Computed values

## actinium mononitride (space group R3m, No. 160)
r2SCAN+rVV10 results
volume: 21 Å³ per atom

## Br1 Cl1 F2 K2 (space group Cm, No. 8)
HSE06 hybrid DFT results
computed band gap: 4.3 eV

## Ca1 Ge1 H1 Ir1 (space group P4/nmm, No. 129)
r2SCAN meta-GGA results
volume: 16 Å³ per atom

## paraguanajuatite (bismuth triselenide)
r2SCAN+rVV10 results
net magnetic moment: 0.0 μB per atom